First-principles data

GeS<sub>2</sub> glass, reaction Ge-S + H2 → Ge-H + H-S of one molecule with one Ge-S bond, at one 2.33 Å bond picked for a low transition state, with the attacked Ge bonded to 4 S, and the leaving S to 3 Ge at angles of 76° and 81° to the bond, in the product
functional: r2SCAN+rVV10
remark: a learned potential made the glass
Bader atomic charge Q of the attacked germanium centre: 1.39 e
Bader charge q(S) of the leaving atom: -0.30 e
Bader charge q of the attacking H from the incoming molecule: -0.28 e
QTAIM charge of the transferred H atom: 0.01 e

GeSe<sub>2</sub> glass, reaction Ge-Se + HCl → Ge-Cl + H-Se of one molecule with one Ge-Se bond, at one 2.38 Å bond picked as typical, with the attacked Ge bonded to 4 Se, and the leaving Se to 2 Ge at an angle of 80° to the bond, with the molecule beside it, before it reacts
functional: r2SCAN+rVV10
remark: a learned potential made the glass
Bader atomic charge Q of the attacked germanium centre: 1.00 e
Bader charge q(Se) of the leaving atom: -0.50 e
atoms-in-molecules (AIM) net charge of the molecule's chlorine: -0.36 e
QTAIM charge of the transferred H atom: 0.30 e